HSE06 run on AgCuHgGeTe4 in I-4, #82 finished: computed band gap = 0.23 eV
HSE06 run on SnGeO4 in P21/c finished: computed band gap = 3.05 eV
HSE06+D3 run on La2O2Te in I4/mmm, #139 finished: computed band gap = 2.89 eV
r2SCAN run on BaCa2MgSi2O8 in P-3, #147 finished: computed band gap = 6.02 eV
HSE06 run on As16S17 in P2 finished: computed band gap = 2.31 eV
r2SCAN+rVV10 run on Pt4Sn5 in P6_3/mmc, #194 finished: computed band gap = 0.00 eV
HSE06 run on LiPbI3 in P2_1/m, #11 finished: computed band gap = 3.34 eV
PBE0 run on SrMg2(PO4)2 in P-3, #147 finished: computed band gap = 7.44 eV
HSE06 run on Ra2Sb2O7 in P-1, #2 finished: computed band gap = 3.92 eV
r2SCAN run on V3SeCl7 in P6_3mc, #186 finished: computed band gap = 0.34 eV
HSE06 run on SrRuF6 in P-1, #2 finished: computed band gap = 2.57 eV
HSE06 run on Ca7MgPt24O48 in Cmmm, #65 finished: computed band gap = 1.14 eV
HSE06 run on MgGa2GeN4 in Pmn2_1, #31 finished: computed band gap = 3.64 eV
r2SCAN run on Sr3Rh4Sn4 in I-43m, #217 finished: computed band gap = 0.00 eV
HSE06 run on Sr2YOsO6 in P2_1/c, #14 finished: computed band gap = 2.17 eV
r2SCAN+rVV10 run on BeO in Pm-3n, #223 finished: computed band gap = 5.64 eV [observed: BeO (P63mc): band gap = 10.6 eV]